DFT results

Crystal	Symmetry	System	Method	Remark	Result
Al4C4Hf	P-3m1, trigonal	-	r2SCANh	-	formation energy per atom -0.42 eV atom⁻¹
Ba8F23Li6Mg2N	Imm2, orthorhombic	-	DFT-r2SCAN	-	modulus of rigidity (G) 45 GPa; E 111 GPa
Cu3Se2	P-421m	(102) surface	DFT-r2SCAN	-	surface energy γ 0.42 J/m2
O48Ti19V4	Cm, monoclinic	-	r2SCAN+U	-	mean atomic volume 10.5 Å³ per atom
BaHfO9Si3	P321, trigonal	-	DFT-r2SCAN	with most of the surface rearranged	degree of elongation of the equilibrium particle shape 1.65; flatness of the equilibrium crystal habit 1; fraction of the Wulff shape covered by the predominant {hkl} family 64 %; mean specific surface energy of the Wulff polyhedron 0.86 J/m2; E_form (5 nm NP) -3.145 eV atom⁻¹; particle sphericity from the Wulff construction 0.90
AlGa5O9	P-3, trigonal	-	r2SCAN+rVV10	-	crystallographic density Dx 6.13 g cm⁻³; decomposition energy ΔEd (compound minus competing phases) 10 meV per atom; atomization energy per atom 5.31 eV atom⁻¹
AgLiTe4Y2	P-4, tetragonal	-	r2SCAN+rVV10	-	mean atomic volume 29.6 Å³ per atom
SrAgSF	P4/nmm	(103) surface	r2SCAN+rVV10	-	surface energy γ 0.86 J/m2
AgIn3Se3Te2	P1, triclinic	-	r2SCAN+rVV10	-	bulk modulus 30 GPa
FeO10TaTi3	C2/m, monoclinic	-	r2SCAN+U	-	modulus of rigidity (G) 59 GPa; E 160 GPa
K6Fe6SnSi17O48	P1	-	r2SCAN+U	-	mean atomic volume 14.8 Å³ per atom
Al4BaO7	Pmn2_1, orthorhombic	-	DFT-r2SCAN	-	net magnetic moment μ 0.00 Bohr magnetons per atom
FGa3O4	Pnnm, orthorhombic	-	DFT-r2SCAN	-	crystallographic density Dx 4.67 g cm⁻³; decomposition energy ΔEd (compound minus competing phases) 45 meV per atom; atomization energy per atom 4.77 eV atom⁻¹
GeMgO8V2	C2/m, monoclinic	-	DFT-HSE06	-	theoretical smallest valence-to-conduction band separation at the same k-point 3.59 eV; crystallographic density Dx 3.86 g cm⁻³; decomposition energy ΔEd (compound minus competing phases) 73 meV per atom
BaGe2	Pnma, orthorhombic	P(Ge)	derived from HSE06, and from the study of a defect (r2SCAN, against HSE06's band edges)	-	formation energy of ionized P with the Fermi level at the conduction band minimum 0.86 eV
GeAs	R-3m	(0001) surface, slab: large	RPBE	-	COOH adsorption energy (RPBE) 0.12 eV; HCOO adsorption energy (RPBE) -0.03 eV; E_ads(COOH) − E_ads(HCOO) (RPBE) 0.14 eV
NiGe(OH)6	P-1	-	r2SCAN+U	-	mean atomic volume 7.3 Å³ per atom
Al7Ru8Ta3	Cmmm, orthorhombic	-	DFT-r2SCAN	-	net magnetic moment μ 0.00 Bohr magnetons per atom
Ca3Al2Hf2SiO12	I41/acd	-	DFT-HSE06	-	theoretical smallest valence-to-conduction band separation at the same k-point 6.32 eV; crystallographic density Dx 5.18 g cm⁻³; decomposition energy ΔEd (compound minus competing phases) -12 meV per atom
Pd11Ta2Ti7	P4mm, tetragonal	no spin	DFT-r2SCAN	-	crystallographic density Dx 9.89 g cm⁻³; atomization energy per atom 5.22 eV atom⁻¹; N(EF) 0.685 per eV per atom
O43W14	P-1, triclinic	-	DFT-HSE06	-	theoretical smallest valence-to-conduction band separation at the same k-point 1.56 eV
Ag2SbTb5 (311) surface	Fmmm, orthorhombic	-	r2SCAN+rVV10	-	surface energy γ 1.20 J/m2
Al5Cu5GeO12	P2/m, monoclinic	-	r2SCAN+U+rVV10	-	modulus of rigidity (G) 70 GPa; E 185 GPa
As4Be2SiSn	I-4, tetragonal	-	r2SCAN+rVV10	-	crystallographic density Dx 4.73 g cm⁻³; decomposition energy ΔEd (compound minus competing phases) 14 meV per atom; atomization energy per atom 3.79 eV atom⁻¹